Computed values

r2SCAN gives Cs2RuI6 [Fm-3m] a mean density of states in a window of roughly ±0.4 eV centred on E_F of 0.571 states/eV per atom, a spin polarisation in the vicinity of the Fermi level of -76.98 % and a largest local spin magnetic moment μ_spin of 1.415 Bohr magnetons.
HSE06 gives Fe4InGa [P-3m1] (SL with (m, n) = (1, 1)) a calculated band-gap energy of 0.00 eV.
SCAN predicts that Ni6SnSb [P-6m2] (SL with (m, n) = (1, 1)) has a calculated band-gap energy of 0.00 eV.
LDA gives Pt4CuAuIn2 [P4/mmm] (SL with (m, n) = (1, 1)) (remark: doubtful: it includes the strain energy of another functional's geometry) a heat of formation of -0.33 eV/atom.
r2SCAN predicts that a two-dimensional structure of nickel monotelluride (bilayer, 0° twist, Te atop Ni) has a work function of 4.73 eV.
RPA@r2SCAN gives VZnGa2 [I-4m2] a heat of formation of -0.16 eV/atom.
r2SCAN predicts that Ni2GaSiGe2 [P1] has a mass density of 7.139 g/cm3, a mean distance to the closest neighbouring atom of 2.418 Å, a lattice parameter along the a axis of 5.614 Å, a cell length b of 5.615 Å, a unit cell dimension c of 6.014 Å and an average bond length from Ga to its 10 closest atoms of 2.649 Å.
r2SCAN predicts that ZrSnSSe3 [Cm] has a calculated band-gap energy of 0.00 eV.